## sodium molybdenum chloride Na$_3$MoCl$_6$ (#163), neutral missing sodium atom (site 1 of 2), 40-atom cell, from the pure elements
MACE-MPA-0 (machine-learned potential) results
energy of formation: 2.80 eV

## SrZn (Pnma), neutral C interstitial, 32-atom cell, Sr-rich
hybrid DFT (HSE06) results
remark: doubtful: it includes the strain energy of another functional's geometry
energy of formation: 1.84 eV

## magnesium iron germanide MgFe$_6$Ge$_6$ (#191), neutral iron-on-germanium antisite defect (site 2 of 3), 39-atom cell, from the pure elements
DFT (r2SCAN) results
energy of formation: 0.26 eV

## ordered Ge$_{0.5625}$Si$_{0.4375}$ (#8), neutral missing germanium atom (site 3 of 9), 48-atom cell, Si-rich
DFT (PBEsol) results
energy of formation: 2.83 eV

## strontium platinum nickel silicide Sr$_2$Pt$_4$NiSi$_3$ (#115), neutral missing silicon atom (4-fold site), 30-atom cell, from the pure elements
DFT (r2SCAN) results
energy of formation: 1.63 eV

## Ti$_3$Al$_3$Si$_2$C$_4$ (#164), neutral aluminum-on-titanium antisite defect (6-fold site), 48-atom cell, from the pure elements
DFT (PBEsol) results
energy of formation: 2.42 eV

## In2AlP3 (C2221), neutral Al vacancy, 24-atom cell, from the pure elements
DFT (PBEsol) results
energy of formation: 4.79 eV

## La2Au3AgAl4 (P-4m2), neutral Ag-on-Au antisite (5-fold site), 30-atom cell, from the pure elements
DFT (PBEsol) results
energy of formation: 1.16 eV

## AgCuHgGeTe$_4$ (#82), neutral tellurium-on-germanium antisite defect, 32-atom cell, from the pure elements
DFT-LDA results
remark: doubtful: it includes the strain energy of another functional's geometry
energy of formation: 0.93 eV

## Ga$_4$Al$_3$As$_6$Sb (#8), neutral missing aluminum atom (site 1 of 3), 56-atom cell, from the pure elements
r²SCAN+D3(BJ) results
remark: doubtful
energy of formation: 3.29 eV

## intermetallic Fe$_3$Co$_3$Ga$_2$ (#47), neutral cobalt-on-gallium antisite defect, 32-atom cell, from the pure elements
DFT (PBEsol) results
energy of formation: 0.80 eV

## intermetallic Y$_5$Rh$_2$Pt (#69), neutral platinum-on-rhodium antisite defect, 32-atom cell, from the pure elements
DFT (r2SCAN) results
energy of formation: -0.91 eV

## intermetallic AgCuIn$_2$Bi$_2$ (#22), neutral missing silver atom, 36-atom cell, from the pure elements
SevenNet-l3i5 (machine-learned potential) results
energy of formation: -0.03 eV

## intermetallic AuCu$_5$ (#65), neutral missing copper atom (site 2 of 3), 36-atom cell, Au-rich
r²SCAN+SOC results
remark: doubtful: it includes the strain energy of another functional's geometry
energy of formation: 0.96 eV

## BaHfAs2 (R-3m), neutral As vacancy, 28-atom cell, from the pure elements
DFT (PBEsol) results
energy of formation: 2.67 eV

## Hf2V3Rh (R-3m), neutral V-on-Hf antisite, 24-atom cell, from the pure elements
DFT (r2SCAN) results
energy of formation: 1.12 eV

## lanthanum indium oxide La$_9$In$_3$O$_2$ (#164), neutral indium self-interstitial, 28-atom cell, from the pure elements
SevenNet-0 (machine-learned potential) results
energy of formation: 0.86 eV

## ordered Cd$_{0.6}$Hg$_{0.4}$Te (#8), neutral missing mercury atom (site 1 of 2), 30-atom cell, from the pure elements
PET-OMat-S+D3(BJ) (machine-learned potential) results
energy of formation: 1.49 eV

## HfTi$_4$C$_2$N$_3$ (#12), neutral nitrogen-on-carbon antisite defect, 30-atom cell, from the pure elements
PET-OMat-S (machine-learned potential) results
energy of formation: -1.63 eV

## In2BNP2 (P3m1), neutral N-on-P antisite (4-fold site), 24-atom cell, from the pure elements
DFT (PBEsol) results
energy of formation: -0.30 eV

## magnesium hafnium sulfide MgHf$_4$S$_8$ (#12), neutral missing hafnium atom (site 2 of 2), 26-atom cell, from the pure elements
hybrid DFT (HSE06) results
remark: doubtful: it includes the strain energy of another functional's geometry
energy of formation: 2.84 eV

## calcium yttrium palladium boride CaYPd$_8$B$_2$ (#162), neutral yttrium-on-palladium antisite defect (13-fold site), 36-atom cell, from the pure elements
OFR2 results
remark: doubtful: it includes the strain energy of another functional's geometry
energy of formation: 0.74 eV

## intermetallic Mn$_3$Fe$_3$Pt$_2$Ni$_4$ (#10), neutral nickel-on-manganese antisite defect (next to 4 Mn, 4 Ni and 4 Pt), 36-atom cell, from the pure elements
DFT (PBEsol) results
energy of formation: -0.21 eV

## BeCd2HgTe4 (Pmm2), neutral Te vacancy (next to 1 Be), 32-atom cell, from the pure elements
SCAN+rVV10 results
remark: doubtful: it includes the strain energy of another functional's geometry
energy of formation: 1.88 eV